| Formula | Space group | Case | Theory | Work function [eV] |
|---|---|---|---|---|
| Hf2ZnSb3 | P-4m2 | (113) surface | r2SCAN meta-GGA | 4.48 |
| MgAg₇Zn₄(112) surface | Cmmm | - | r2SCAN meta-GGA | 4.31 |
| PmBi₂(210) surface | Pnma | - | r2SCAN meta-GGA | 4.01 |
| Bi₃OTe₃(213̄1) surface | P6₃/m | - | r2SCAN+rVV10 | 3.74 |
| Ti₂AsTe₂(0001) surface | R3̄m | - | r2SCAN+rVV10 | 5.03 |
| Y₂AgHg(211) surface | Fm3̄m | - | r2SCAN meta-GGA | 3.24 |
| Sc₄Au₃Al(011̄2) surface | R3̄m | - | r2SCAN+rVV10 | 3.38 |
| Ca₂HgN(101̄2) surface | P6₃/mmc | - | r2SCAN meta-GGA | 2.32 |
| ZrMoO₄(111̄) surface | P2/c | - | r2SCAN meta-GGA | 4.15 |
| CeCu₄Ga(131) surface | Cmmm | - | r2SCAN meta-GGA | 3.55 |
| Pt3CuAl | Cmcm | (131) surface | r2SCAN meta-GGA | 4.95 |
| TiWCu(110) surface | P4/nmm | - | r2SCAN meta-GGA | 4.71 |